{"formula": "SnMgN₂", "sg": "P3m1", "case": "cell parameters taken from MgGeN₂", "xc": "PET-MAD-S 1.6 (machine-learned potential)", "bulk modulus K [GPa]": 242}
{"formula": "ordered Si₀.₅Ge₀.₅", "sg": "P3m1", "xc": "SevenNet-l3i5 (machine-learned potential)", "bulk modulus K [GPa]": 78}
{"formula": "Sc₂YN₃", "sg": "Immm", "xc": "DFT (PBEsol)", "bulk modulus K [GPa]": 195}
{"formula": "Ga₂CS", "sg": "P3m1", "xc": "DFT (PBE)", "bulk modulus K [GPa]": 81}
{"formula": "CuMgCaS₃", "sg": "P-62m", "xc": "PET-MAD-S 1.6 (machine-learned potential)", "bulk modulus K [GPa]": 64}
{"formula": "Rh₂Th", "sg": "Fd-3m", "xc": "DFT (PBEsol)", "bulk modulus K [GPa]": 184}
{"formula": "WSe3", "sg": "Pm-3m", "xc": "DFT (PBE)", "bulk modulus K [GPa]": 77}
{"formula": "ordered AlP₀.₅As₀.₅", "sg": "R3m", "xc": "DFT-LDA", "bulk modulus K [GPa]": 80}
{"formula": "InBAsSb", "sg": "R3m", "xc": "DFT (PBE)", "bulk modulus K [GPa]": 61}
{"formula": "CuCoTi₂", "sg": "P4/mmm", "xc": "MACE-MPA-0 (machine-learned potential)", "bulk modulus K [GPa]": 132}
{"formula": "MoTiN₂", "sg": "P-6", "xc": "PET-OMat-S (machine-learned potential)", "bulk modulus K [GPa]": 284}
{"formula": "CGeSi₄", "sg": "Imm2", "xc": "GFN1-xTB (tight binding)", "bulk modulus K [GPa]": 111}
{"formula": "RePb₂LiO₆", "sg": "Fm-3m", "xc": "r2SCAN meta-GGA", "bulk modulus K [GPa]": 108}
{"formula": "Ni₇Co₂Fe₃", "sg": "Pmm2", "xc": "MACE-MPA-0 (machine-learned potential)", "bulk modulus K [GPa]": 200}
{"formula": "CdZnTe2", "sg": "P-4m2", "case": "on the lattice of HgZnTe2", "xc": "DFT (PBEsol)", "bulk modulus K [GPa]": 44}
{"formula": "In₂YN₃", "sg": "P-3m1", "xc": "r2SCAN meta-GGA", "bulk modulus K [GPa]": 177}